Crystal & Symmetry & Case & Theory & Remark & Result \\
\hline
CaGe$_2$ & #136 & - & mTASK & - & density of states within about 0.2 eV of the Fermi energy 0.169 states/eV per atom \\
CuGa$_2$Te$_4$ & #121 & initial structure Fmm2 & rMS-RPBEl & - & E$_{form}$ -0.22 eV per atom \\
Pb$_3$Te$_2$Br$_2$ & #12 & ε$_{biax}$ = +1.5% in the (001) plane & r2SCAN & doubtful: two programs disagree under PBEsol & unit-cell parameter c 7.935 Å; out-of-plane strain normal to (001) -0.466 % \\
CoNiGeSi & #6 & +1% equibiaxial strain in (001), other strain components zero & LAK & - & density of states within about 0.2 eV of the Fermi energy 0.295 states/eV per atom \\
SnPbSi$_4$CGe$_5$ & #146 & ε$_{biax}$ = +2.4% in the (0001) plane & r2SCAN & - & out-of-plane strain normal to (0001) -0.783 % \\
P$_2$TeSe$_8$ & #12 & - & rVV10 & doubtful: it relaxed to a cell whose proportions differ from the given one's by over 8% & density of states within about 0.4 eV of the Fermi energy 0.379 states/eV per atom \\
Rh$_5$Ge & #12 & - & PET-MAD-S 1.6 (machine-learned potential) & - & average volume per atom 13.8 Å3/atom \\
chalcopyrite MgSiAs$_2$ & #122 & [100]–[001] shear strain: +1.5% & PBEsol & - & median of the optical transition energies 3.857 eV; strain energy 0.675 meV atom⁻¹; shear stress σ$_s$ 0.616 GPa \\
KBi$_2$NbO$_6$ & #12 & - & r2SCAN & - & E$_{form}$ -2.02 eV per atom \\
BaAl$_2$HfO$_6$ & #155 & - & HSE06 & - & average volume per atom 10.7 Å3/atom \\
ZnTiO$_3$ & #155 & - & r2SCAN & - & energy relative to the R-3 ordering with 25% unlike pairs 47.78 meV atom⁻¹ \\
GeZrO$_3$ & #221 & - & mBJ & - & theoretical bandgap energy 2.33 eV \\
zircon-type ScVO$_4$ & #141 & -3.6% axial strain in the [001] direction & r2SCAN & - & strong-absorption edge at α = 10 × 10⁴ cm⁻¹ 4.013 eV; reflectivity R(λ = 589 nm) 16.68 %; index of refraction n for 589 nm light 2.380; extinction coefficient at 589 nm 0.000; index of refraction n for 193 nm light 2.489; extinction coefficient at 193 nm 1.503 \\
UO3 & P212121 & - & HSE06+BSE & doubtful & lowest direct exciton binding energy 0.806 eV; lowest dipole-allowed exciton energy 3.195 eV; BSE refractive index at 589 nm 2.475 \\
SbGaO$_2$S & #99 & - & PBEsol+D3(BJ) & - & electron effective mass m* 0.29 m_0 \\
InAl$_2$GaAs$_2$P$_2$ & #8 & - & r2SCAN & - & strong-absorption edge at α = 10 × 10⁴ cm⁻¹ 2.829 eV; reflectivity R(λ = 589 nm) 30.07 %; index of refraction n for 589 nm light 3.426; extinction coefficient at 589 nm 0.072; index of refraction n for 193 nm light 1.443; extinction coefficient at 193 nm 2.719 \\
NbSn3S2Se6 & P3m1 & - & r²SCAN-L & doubtful: it includes the strain energy of another functional's geometry & E$_{form}$ -0.53 eV per atom \\
MnTeS2 & R-3m & - & LDA & - & average volume per atom 18.5 Å3/atom \\
CsCl-type RhMn & - & - & LDA & - & magnetic moment 1.98 μ_B/atom \\
MgZrPdIn & #216 & - & PET-OMat-S (machine-learned potential) & - & E$_{form}$ -0.43 eV per atom \\
BaSrZr$_2$As$_4$O$_{16}$ & #12 & - & r2SCAN & doubtful & hole effective mass m$_h$* harmonically averaged over directions 4.133 m_0 \\
Li$_{14}$Mn$_2$O$_9$ & #147 & ε$_{biax}$ = +2% in the (0001) plane & r²SCAN+rVV10 & - & magnetic moment 0.40 μ_B/atom \\
B$_2$Al$_5$As$_4$P$_3$ & #160 & - & r2SCAN & - & mass per unit volume 3.371 g/cm3; ⟨d$_{NN}$⟩ 2.240 Å; lattice parameter a 3.778 Å; unit-cell parameter c 65.65 Å; mean distance between the phosphorus site and the 4 closest atoms 2.262 Å \\
VPO5 & P42/mbc & +2% uniaxial strain along [001] & HSE06 & - & electron effective mass m* 2.89 m_0 \\
Hf$_4$Mn & #72 & +1% equibiaxial strain in (001), other strain components zero & BEEF-vdW & - & magnetic moment 0.15 μ_B/atom \\
Ba2GaSnAs & P21/m & - & ωB97X & - & theoretical E$_g$ (direct) 4.694 eV \\
C19H14F6N2 & P-1 & at 1 GPa & rVV10 & doubtful & hole effective mass m$_h$* harmonically averaged over directions 3.832 m_0 \\
Co$_2$Cu$_3$In$_5$ & #156 & P = 8 GPa & r2SCAN & - & density of states within about 0.2 eV of the Fermi energy 0.471 states/eV per atom; spin polarization P close to the Fermi level -26.31 %; max. atomic spin moment m$_s$ 1.429 μB \\
PtCuF$_4$ & #71 & +1.5% axial strain in the [100] direction & PBEsol & - & density of states within about 0.2 eV of the Fermi energy 0.523 states/eV per atom; spin polarization P close to the Fermi level -66.51 %; max. atomic spin moment m$_s$ 0.427 μB; strain energy 0.514 meV atom⁻¹; σ (uniaxial, tension positive) 0.797 GPa \\
Hf2Zr5C3N4 & R3m & at 12 GPa & PBEsol & - & average volume per atom 11.6 Å3/atom \\
Hf$_2$CBi & #194 & - & vdW-DF-cx & - & density of states within about 0.2 eV of the Fermi energy 0.429 states/eV per atom \\
Ti$_2$TaMo & #123 & - & MACE-MPA-0 (machine-learned potential) & - & lowest zone-center optical phonon frequency (negative if imaginary) 91.22 1/cm \\